First-principles data

At the rigid-ion Morse (force field) level, trigonal GeSi3O8 in P321, No. 150 (-1% biaxial strain in the (0001) plane) shows a strain energy of 1.258 meV per atom and a direction-averaged in-plane stress σip (positive for tension) of -1.261 GPa.
According to PET-MAD-S 1.6 (machine-learned potential), trigonal Mo2WN3 in P-3m1, No. 164 (+1.6% biaxial strain in the (0001) plane, other dimensions held) has a strain energy of 10.54 meV per atom and a direction-averaged in-plane stress σip (positive for tension) of 10.32 GPa.
According to PET-OMat-S (machine-learned potential), orthorhombic NiPtCoFe in Pmmm, No. 47 (-1.2% biaxial strain in the (010) plane) has a strain energy of 2.712 meV per atom and a direction-averaged in-plane stress σip (positive for tension) of -2.950 GPa.
At the PET-OMAD-S (machine-learned potential) level, monoclinic GaAl2In2Y3N8 in Cm, No. 8 (+2.4% uniaxial strain along [100], other dimensions held) shows a strain energy of 6.505 meV per atom and a σ (uniaxial, tension positive) of 7.162 GPa.
According to MACE-MPA-0 (machine-learned potential), hexagonal TiTaN2 in P-6, No. 174 (+0.75% biaxial strain in the (0001) plane) has a strain energy of 1.958 meV per atom and a direction-averaged in-plane stress σip (positive for tension) of 3.856 GPa.
According to DFT (r2SCAN), Ge2SSe3 in C2 (-1.2% biaxial strain in the (001) plane) has a strain energy of 1.211 meV per atom and a direction-averaged in-plane stress σip (positive for tension) of -0.493 GPa.
At the PET-OMat-S (machine-learned potential) level, L10 FeNi in P4/mmm (-2% biaxial strain in the (001) plane) shows a strain energy of 6.698 meV per atom and a direction-averaged in-plane stress σip (positive for tension) of -5.094 GPa.
At the Tersoff (force field) level, a 2D sheet of BN (boron nitride) (+2.4% uniaxial strain along a shortest lattice vector) shows a strain energy of 11.93 meV per atom and an in-plane uniaxial stress (+ tensile, − compressive) of 5.873 N/m.
At the DFT (PBE) level, HfSnS4 in Cmmm (+2% biaxial strain in the (001) plane, other dimensions held) shows a strain energy of 7.904 meV per atom and a direction-averaged in-plane stress σip (positive for tension) of 2.633 GPa.
According to PET-MAD-S 1.6 (machine-learned potential), Pb2CGe in Cm (-3% biaxial strain in the (100) plane, other dimensions held) has a strain energy of 16.73 meV per atom and a direction-averaged in-plane stress σip (positive for tension) of -3.929 GPa.
According to DFT (PBEsol), monoclinic SnGe2Se3 in Cm, No. 8 (+1.6% biaxial strain in the (001) plane) has a strain energy of 2.803 meV per atom and a direction-averaged in-plane stress σip (positive for tension) of 1.188 GPa.
According to SevenNet-l3i5 (machine-learned potential), trigonal TiZrHfN3 in P3m1, No. 156 (+1% uniaxial strain along [0001]) has a strain energy of 0.974 meV per atom and a σ (uniaxial, tension positive) of 2.791 GPa.